Simulation summary

Compound; System; Theory; Remark; Result
hydroxylated α-Al2O3 substrate, (0001) face, bridging OH site density 15.3 nm⁻²; "reaction O-H* + O-AlMe2* → (O)2AlMe* + CH4 (later ligand exchange; following O-H* + AlMe3 → O-AlMe2* + CH4; the grafted Al is bonded to one O and one OH of the surface), 1.37 nm² surface cell"; r²SCAN+rVV10; -; "d(H–C) at the TS (bond formed) 1.45 Å; d(Al–O) at the TS (bond formed) 2.04 Å; TS bond length of the O–H bond that is cleaved 1.17 Å; TS bond length of the Al–C bond that is cleaved 2.21 Å; lower bound on ν_imag at the transition state 995 cm^-1"
model native oxide of W: a-WO3, 4.1 OH nm⁻²; reaction O-H* + Hf(MeCp)2Me2 → O-Hf(MeCp)2Me* + CH4 (Hf(MeCp)2Me2 = dimethylbis(methylcyclopentadienyl)hafnium), 1.46 nm² supercell; r²SCAN+rVV10; one patch of a glass that a learned potential made; "dTS(H–C) of the bond formed in the reaction 1.48 Å; dTS(Hf–O) of the bond formed in the reaction 3.44 Å; dTS(O–H) of the bond cleaved in the reaction 1.14 Å; dTS(Hf–C) of the bond cleaved in the reaction 2.35 Å; lower bound on ν_imag of the transition state 585 cm^-1; zero-point correction to the activation energy measured from the separated reactants -0.04 eV"
Si(100)-(2×1):H with one H per dimer atom; reaction Si-H* + Hf(MeCp)2Me2 → Si-Hf(MeCp)2Me* + CH4 (Hf(MeCp)2Me2 = dimethylbis(methylcyclopentadienyl)hafnium), 1.18 nm² supercell; r²SCAN+rVV10; -; "dTS(H–C) of the bond formed in the reaction 1.54 Å; dTS(Hf–Si) of the bond formed in the reaction 3.20 Å; dTS(Si–H) of the bond cleaved in the reaction 1.75 Å; dTS(Hf–C) of the bond cleaved in the reaction 2.47 Å; lower bound on ν_imag of the transition state 864 cm^-1; zero-point correction to the activation energy measured from the separated reactants 0.05 eV"
OH-terminated amorphous SiO2 (4.1 OH/nm²); "reaction O-H* + O-AlMe2* → (O)2AlMe* + CH4 (later ligand exchange; following O-H* + AlMe3 → O-AlMe2* + CH4; the grafted Al is bonded to one O and one OH of the surface), 1.45 nm² surface cell"; r²SCAN+rVV10; one patch of a glass that a learned potential made; "d(H–C) at the TS (bond formed) 1.69 Å; TS bond length of the O–H bond that is cleaved 1.06 Å; TS bond length of the Al–C bond that is cleaved 2.06 Å; lower bound on ν_imag at the transition state 288 cm^-1"
amorphous TiO2 with 4.1 OH per nm²; reaction O-H* + HfCp2Me2 → O-Hf(C5H5)2Me* + CH4 (HfCp2Me2 = bis(cyclopentadienyl)dimethylhafnium), 1.46 nm² cell; r²SCAN+rVV10; one patch of a glass that a learned potential made; "dTS(H–C) of the bond formed in the reaction 1.35 Å; dTS(Hf–O) of the bond formed in the reaction 3.20 Å; dTS(O–H) of the bond cleaved in the reaction 1.26 Å; dTS(Hf–C) of the bond cleaved in the reaction 2.38 Å; lower bound on ν_imag of the transition state 1016 cm^-1; zero-point correction to the activation energy measured from the separated reactants -0.01 eV"
a-Si3N4 with 4.3 NH2/nm² and 4.3 NH/nm²; reaction N-H* + hexyne → N-(hexyne·H)* (hexyne = 3-hexyne), 1.16 nm² supercell; r²SCAN+rVV10; "one patch of a glass that a learned potential made; the slab has a lower form"; "dTS(H–C) of the bond formed in the reaction 1.93 Å; dTS(C–N) of the bond formed in the reaction 1.87 Å; dTS(N–H) of the bond cleaved in the reaction 1.05 Å; lower bound on ν_imag of the transition state 268 cm^-1; zero-point correction to the activation energy measured from the separated reactants 0.04 eV"
Ru(0001), with a quarter layer of O in hcp hollows (2×2); "reaction Ru(dmbd)(CO)3 → C9H9O3Ru* + H* (dissociative adsorption; dmbd = 2,3-dimethylbutadiene), 1.01 nm² cell"; r²SCAN+rVV10; -; "TS bond length of the H–C bond that is cleaved 1.60 Å; lower bound on ν_imag at the transition state 859 cm^-1"
otherwise clean GaAs(001)-β2(2×4); "reaction AsH3(g) + CH3* → AsH2* + CH4(g) (exchange with a surface group; the molecule's H atom bonds to the surface group's C atom, and the rest of the molecule stays on the surface) at a surface Ga atom at the trench's edge, a neighbouring As bears H, 2.55 nm² cell"; r²SCAN+rVV10; -; "d(H–C) at the TS (bond formed) 1.40 Å; TS bond length of the As–H bond that is cleaved 1.88 Å; TS bond length of the Ga–C bond that is cleaved 2.18 Å; lower bound on ν_imag at the transition state 1168 cm^-1"
otherwise hydrogen-terminated 4H-SiC(0001) surface with steps one bilayer high; "reaction SiH3* → SiH2* + H* (decomposition of an adsorbed fragment; the group's H moves to a surface C atom that is two bonds from its site) at two neighbouring atoms of a step's edge (C-SiH3 and bare C), 2.62 nm² surface cell"; r²SCAN+rVV10; -; "d(H–C) at the TS (bond formed) 1.58 Å; TS bond length of the Si–H bond that is cleaved 1.75 Å; lower bound on ν_imag at the transition state 1490 cm^-1"
hydroxylated monoclinic ZrO2(-111) with 4.5 bridging OH nm⁻²; reaction O-H* + Ru(dmpd)2 → O-Ru(dmpd)* + Hdmpd (Ru(dmpd)2 = bis(2,4-dimethylpentadienyl)ruthenium), 1.33 nm² supercell; r²SCAN+rVV10; -; "dTS(H–C) of the bond formed in the reaction 1.12 Å; dTS(Ru–O) of the bond formed in the reaction 3.03 Å; dTS(O–H) of the bond cleaved in the reaction 1.90 Å; Ru-C interatomic distance at the TS geometry (min. of 5 bonds broken in the reaction) 2.20 Å; longest of the 5 scissile Ru–C bond lengths in the TS geometry 2.68 Å; lower bound on ν_imag of the transition state 106 cm^-1"
OH-covered Cu2O(100) (5.6 bridging OH per nm²), a model for native Cu oxide; reaction O-H* + Ru(EtCp)(NC4H4) → O-Ru(NC4H4)* + EtCpH (Ru(EtCp)(NC4H4) = (ethylcyclopentadienyl)(pyrrolyl)ruthenium), 1.43 nm² supercell; r²SCAN+rVV10; -; "dTS(H–C) of the bond formed in the reaction 1.28 Å; dTS(Ru–O) of the bond formed in the reaction 2.13 Å; dTS(O–H) of the bond cleaved in the reaction 1.33 Å; lower bound on ν_imag of the transition state 973 cm^-1"
TiN(111) ending in a complete oxygen layer at the would-be nitrogen sites, with every third O atom bonded to H; reaction O-H* + Ru(chd)(CO)3 → O-Ru(CO)3(chd·H)* (Ru(chd)(CO)3 = tricarbonyl(1,3-cyclohexadiene)ruthenium), 0.93 nm² supercell; r²SCAN+rVV10; -; "dTS(H–C) of the bond formed in the reaction 1.49 Å; dTS(Ru–O) of the bond formed in the reaction 2.96 Å; dTS(O–H) of the bond cleaved in the reaction 1.25 Å; lower bound on ν_imag of the transition state 1374 cm^-1"
Pt(111), with a quarter layer of O in fcc hollows (2×2); "reaction Ru(dmbd)(CO)3 → C9H9O3Ru* + H* (dissociative adsorption; dmbd = 2,3-dimethylbutadiene), 1.07 nm² surface cell"; r²SCAN+rVV10; its electronic state is in doubt; "TS bond length of the H–C bond that is cleaved 2.04 Å; lower bound on ν_imag at the transition state 595 cm^-1"
AlN(10-10) with NH2 on every surface Al and H on every surface N, one per atom; "reaction N-AlEt2* + N2H4 → N-AlEt(NHNH2)* + C2H6 (co-reactant's ligand exchange; following N-H* + AlEt3 → N-AlEt2* + C2H6; the grafted Al is bonded to one N and one NH2 of the surface), 0.93 nm² surface cell"; r²SCAN+rVV10; -; "d(H–C) at the TS (bond formed) 1.57 Å; d(Al–N) at the TS (bond formed) 1.96 Å; TS bond length of the N–H bond that is cleaved 1.18 Å; TS bond length of the Al–C bond that is cleaved 2.34 Å; lower bound on ν_imag at the transition state 1065 cm^-1"
otherwise H-covered diamond(111); "reaction CH3* → CH2* + H* (decomposition of an adsorbed fragment; the group's H moves to a surface C atom that is two bonds from its site) at two neighbouring top atoms (C-CH3 and bare C), 0.88 nm² cell"; r²SCAN+rVV10; -; "TS bond length of the new H-C bond 1.42 Å; TS bond length of the scissile C-H bond 1.49 Å; lower bound on the magnitude of the TS imaginary frequency 1971 cm^-1"
unpassivated Mo(110) surface; "reaction Et* + H* → C2H6 (ligand's removal by adsorbed hydrogen; following C2H6 → Et* + H*), 1.12 nm² surface cell"; r²SCAN+rVV10; -; "d(H–C) at the TS (bond formed) 1.51 Å; length of the shortest of 3 scissile H–Mo bonds in the TS geometry 1.97 Å; length of the longest of 3 scissile H–Mo bonds in the TS geometry 3.76 Å; length of the shortest of 4 scissile C–Mo bonds in the TS geometry 2.56 Å; length of the longest of 4 scissile C–Mo bonds in the TS geometry 3.54 Å; lower bound on ν_imag at the transition state 944 cm^-1"
clean (110) facet of W; "reaction C6H18NSi2* + H2O → SiMe3(NHSiMe3) + OH* at a full inhibitor layer of hexamethyldisilazane (bound by SiMe3(NHSiMe3) → Si2C6H18N* + ½ H2; 2.0 per nm²), 1.48 nm² supercell"; r²SCAN+rVV10; some of the layer's molecules broke further as it was packed; "dTS(H–C) of the bond formed in the reaction 1.52 Å; dTS(O–H) of the bond cleaved in the reaction 1.13 Å; C-W interatomic distance at the TS geometry (min. of 3 bonds broken in the reaction) 2.31 Å; longest of the 3 scissile C–W bond lengths in the TS geometry 3.82 Å; dTS(N–W) of the bond cleaved in the reaction 4.06 Å; lower bound on ν_imag of the transition state 621 cm^-1"
clean (111) facet of Cu; "reaction C6H9* + H2O → hexyne + OH* at a full inhibitor layer of 3-hexyne (bound by hexyne → C6H9* + ½ H2; 2.7 per nm²), 1.48 nm² supercell"; r²SCAN+rVV10; -; "dTS(H–C) of the bond formed in the reaction 1.45 Å; dTS(O–H) of the bond cleaved in the reaction 1.18 Å; C-Cu interatomic distance at the TS geometry (min. of 7 bonds broken in the reaction) 2.03 Å; longest of the 7 scissile C–Cu bond lengths in the TS geometry 2.68 Å; lower bound on ν_imag of the transition state 1241 cm^-1; zero-point correction to the activation energy measured from the separated reactants -0.04 eV"
unpassivated Ir(111) surface; "reaction Et* + H* → C2H6 (ligand's removal by adsorbed hydrogen; following C2H6 → Et* + H*), 1.02 nm² surface cell"; r²SCAN+rVV10; -; "d(H–C) at the TS (bond formed) 1.52 Å; TS bond length of the H–Ir bond that is cleaved 2.23 Å; TS bond length of the C–Ir bond that is cleaved 2.28 Å; lower bound on ν_imag at the transition state 899 cm^-1"
hydroxylated β-Ga2O3(010), with 5.8 terminal OH and 5.8 bridging OH per nm²; reaction O-H* + MgCp2 → O-Mg(C5H5)* + CpH (first ligand exchange), 1.37 nm² cell; r²SCAN+rVV10; -; "d(H–C) at the TS (bond formed) 1.43 Å; d(Mg–O) at the TS (bond formed) 2.79 Å; TS bond length of the O–H bond that is cleaved 1.24 Å; length of the shortest of 5 scissile Mg–C bonds in the TS geometry 2.58 Å; length of the longest of 5 scissile Mg–C bonds in the TS geometry 4.00 Å; lower bound on ν_imag at the transition state 1088 cm^-1"
hydroxylated wurtzite ZnO(0001) with 5.6×10¹⁴ cm⁻² bridging OH groups; "reaction O-ZnEt* + H2O → O-Zn(OH)* + C2H6 (co-reactant's ligand exchange; following O-H* + ZnEt2 → O-ZnEt* + C2H6; the grafted Zn is bonded to one O and one OH of the surface), 1.08 nm² surface cell"; r²SCAN+rVV10; the polar slab has an unscreened field; "d(H–C) at the TS (bond formed) 1.37 Å; d(Zn–O) at the TS (bond formed) 2.86 Å; TS bond length of the O–H bond that is cleaved 1.31 Å; TS bond length of the Zn–C bond that is cleaved 2.12 Å; lower bound on ν_imag at the transition state 1114 cm^-1"
amorphous Ta2O5 with 4.7 OH per nm², carrying the product of O-H* + Ru(dmbd)(CO)3 → O-Ru(CO)3(dmbd·H)*; reaction Ru(CO)3(dmbd·H)* + H2 → RuH(CO)3* + dmbd·H2, 1.27 nm² cell; r²SCAN+rVV10; "one patch of a glass that a learned potential made; the precursor's own reaction is doubtful; the slab has a lower form"; "dTS(H–C) of the bond formed in the reaction 1.65 Å; dTS(Ru–H) of the bond formed in the reaction 1.72 Å; H-H distance at the transition state, for a bond that the reaction breaks 0.99 Å; dTS(Ru–C) of the bond cleaved in the reaction 2.37 Å; lower bound on ν_imag of the transition state 764 cm^-1; zero-point correction to the activation energy measured from the separated reactants 0.11 eV"